DFT results

Compound & System & Theory & Dipole moment [D] & Ga-N bond length (avg.) [Å] \\
\hline
gaseous Ga2(tBu-dad)2H2 & from the crystal with space group P21/c, 2 formula units per primitive cell, an ordered model of a disordered crystal & rev-vdW-DF2 & 0.00 & 1.997 \\